Calculated properties

According to r2SCAN, B32Lu6Re3Th2V5 in Pm has a max. atomic moment of 0.62 μ_B, a magnitude of the spin polarisation P at the Fermi energy of 0.00 % and an energy of the lowest non-ferromagnetic order relative to the ferromagnetic state of -8 meV per magnetic atom.
According to r2SCAN, B5Cr2 in P-3m1 (remark: the magnetic order is undecided) has a max. atomic moment of 0.41 μ_B, a μ_0M_s of 0.00 T, a magnitude of the spin polarisation P at the Fermi energy of 0.00 % and an energy of the lowest non-ferromagnetic order relative to the ferromagnetic state of -4 meV per magnetic atom.
According to r²SCAN+U, AlO4V2 in I41/amd has a max. atomic moment of 1.82 μ_B and an energy of the lowest non-ferromagnetic order relative to the ferromagnetic state of -194.5 meV per magnetic atom.
At the r²SCAN+U level, NbO4Ti in P21212 (remark: the magnetic order is undecided) shows a max. atomic moment of 0.66 μ_B, a μ_0M_s of 0.00 T and an energy of the lowest non-ferromagnetic order relative to the ferromagnetic state of -0.7 meV per magnetic atom.
According to r²SCAN+rVV10, Na3Nb2VTe6 in P63/mcm has a max. atomic moment of 1.96 μ_B and a μ_0M_s of 0.00 T.
At the r²SCAN+U level, SmFeO3 in R3c (remark: 4f moments left out) shows a max. atomic moment of 3.91 μ_B, a μ_0M_s of 0.00 T and an energy of the lowest non-ferromagnetic order relative to the ferromagnetic state of -238 meV per magnetic atom. In the lab, SmFeO3 (Pnma) shows a saturation magnetisation of 0.0084 T (orthoferrite, weak net moment).
At the HSE06 level, CSY2 in C2/m (remark: the magnetic order is undecided) shows a max. atomic moment of 0.24 μ_B, a μ_0M_s of 0.00 T and an energy of the lowest non-ferromagnetic order relative to the ferromagnetic state of -6 meV per magnetic atom.
According to r2SCAN, Co2FeMn in Fm-3m has a max. atomic moment of 3.14 μ_B, a μ_0M_s of 2.31 T, a magnitude of the spin polarisation P at the Fermi energy of 29 % and an energy of the lowest non-ferromagnetic order relative to the ferromagnetic state of 243 meV per magnetic atom.
At the r2SCAN level, Ga3MnNi4 in R-3m shows a max. atomic moment of 3.70 μ_B, a μ_0M_s of 0.56 T, a magnitude of the spin polarisation P at the Fermi energy of 25 % and an energy of the lowest non-ferromagnetic order relative to the ferromagnetic state of 12 meV per magnetic atom.
According to HSE06+D3, CrMo2S8W in Cmcm has a max. atomic moment of 1.58 μ_B and a μ_0M_s of 0.00 T.
At the r2SCAN level, Cr4NiTe4 in P-43m shows a max. atomic moment of 3.71 μ_B, a μ_0M_s of 0.94 T, a magnitude of the spin polarisation P at the Fermi energy of 96 % and an energy of the lowest non-ferromagnetic order relative to the ferromagnetic state of 62 meV per magnetic atom.
According to r2SCAN, Cr2ZrVO6 in R3 has a max. atomic moment of 2.39 μ_B, a μ_0M_s of 0.00 T and an energy of the lowest non-ferromagnetic order relative to the ferromagnetic state of -79 meV per magnetic atom.
At the r²SCAN+U level, Cu3Na6O12SnTi2 in C2/m (remark: the magnetic order is undecided) shows a max. atomic moment of 0.69 μ_B, a μ_0M_s of 0.13 T and an energy of the lowest non-ferromagnetic order relative to the ferromagnetic state of 0.0 meV per magnetic atom.
According to r²SCAN+U, NiO5Ti2 in Cmcm has a max. atomic moment of 1.68 μ_B, a μ_0M_s of 0.00 T and an energy of the lowest non-ferromagnetic order relative to the ferromagnetic state of -2 meV per magnetic atom.
At the r²SCAN+U level, Fe2Na3O12P3Sr in R-3c shows a max. atomic moment of 3.47 μ_B, a μ_0M_s of 0.00 T and an energy of the lowest non-ferromagnetic order relative to the ferromagnetic state of -4 meV per magnetic atom.
According to r2SCAN, GdBiFe2O6 in P21/m (remark: the magnetic order is undecided) has a max. atomic moment of 6.86 μ_B, a μ_0M_s of 0.00 T and an energy of the lowest non-ferromagnetic order relative to the ferromagnetic state of -185 meV per magnetic atom.
At the r2SCAN level, MnCd2 in Immm shows a max. atomic moment of 4.19 μ_B, a μ_0M_s of 0.00 T, a magnitude of the spin polarisation P at the Fermi energy of 0.00 % and an energy of the lowest non-ferromagnetic order relative to the ferromagnetic state of -57 meV per magnetic atom.
According to r²SCAN+rVV10, F9Ge4O3 in R3 (remark: the magnetic order is undecided) has a max. atomic moment of 0.14 μ_B, a μ_0M_s of 0.06 T and a magnitude of the spin polarisation P at the Fermi energy of 45 %.
At the r²SCAN+U level, AlO6VW in P42nm (remark: the magnetic order is undecided) shows a max. atomic moment of 1.51 μ_B, a μ_0M_s of 0.26 T and an energy of the lowest non-ferromagnetic order relative to the ferromagnetic state of 0.0 meV per magnetic atom.
According to r2SCAN, InNY2 in Cmcm (remark: the magnetic order is undecided) has a max. atomic moment of 0.09 μ_B, a μ_0M_s of 0.09 T and a magnitude of the spin polarisation P at the Fermi energy of 4 %.
At the r2SCAN level, MnN2Sc in C2/m (remark: the magnetic order is undecided) shows a max. atomic moment of 3.19 μ_B and a μ_0M_s of 0.00 T.
At the r2SCAN level, As4CoFeMn4 in I222 shows a max. atomic moment of 3.87 μ_B, a μ_0M_s of 0.00 T, a magnitude of the spin polarisation P at the Fermi energy of 0.00 % and an energy of the lowest non-ferromagnetic order relative to the ferromagnetic state of -243 meV per magnetic atom.
At the r2SCAN level, Ca2Co3N3Sr in Cmmm shows a max. atomic moment of 1.37 μ_B, a μ_0M_s of 0.00 T and an energy of the lowest non-ferromagnetic order relative to the ferromagnetic state of -313 meV per magnetic atom.
At the r²SCAN+U level, Cr2Ge2Ni2O9 in P-3c1 shows a max. atomic moment of 2.30 μ_B, a μ_0M_s of 0.00 T and an energy of the lowest non-ferromagnetic order relative to the ferromagnetic state of -86.7 meV per magnetic atom.
At the r2SCAN level, SrPbLa2Ni2Ru2O12 in P1 shows a max. atomic moment of 1.60 μ_B and an energy of the lowest non-ferromagnetic order relative to the ferromagnetic state of -10 meV per magnetic atom.
According to r2SCAN, FeMn3S4 in P-3m1 has a max. atomic moment of 4.21 μ_B and a μ_0M_s of 0.09 T.
According to r2SCAN, GdLiO6Ti2 in Cmc21 has a max. atomic moment of 6.87 μ_B, a μ_0M_s of 0.00 T and an energy of the lowest non-ferromagnetic order relative to the ferromagnetic state of -1 meV per magnetic atom.
According to r²SCAN+U, Ca2Fe3Sb(PO4)6 in R3 has a max. atomic moment of 4.07 μ_B, a μ_0M_s of 0.13 T and an energy of the lowest non-ferromagnetic order relative to the ferromagnetic state of -14 meV per magnetic atom.
At the r2SCAN level, MgMnV(BO3)2 in Pnn2 shows a max. atomic moment of 4.16 μ_B, a μ_0M_s of 0.22 T and an energy of the lowest non-ferromagnetic order relative to the ferromagnetic state of -62.2 meV per magnetic atom.
At the r2SCAN level, As2Fe2Mn3S in I4/mmm shows a max. atomic moment of 4.30 μ_B, a μ_0M_s of 0.09 T, a magnitude of the spin polarisation P at the Fermi energy of 92 % and an energy of the lowest non-ferromagnetic order relative to the ferromagnetic state of -120 meV per magnetic atom.
According to r²SCAN+rVV10, LuNbO3 in Pnma has a max. atomic moment of 0.67 μ_B, a μ_0M_s of 0.00 T and an energy of the lowest non-ferromagnetic order relative to the ferromagnetic state of -110 meV per magnetic atom.
At the r²SCAN+U level, IrO6W in R-3 shows a max. atomic moment of 0.63 μ_B, a μ_0M_s of 0.00 T, a magnitude of the spin polarisation P at the Fermi energy of 0.00 % and an energy of the lowest non-ferromagnetic order relative to the ferromagnetic state of -82 meV per magnetic atom.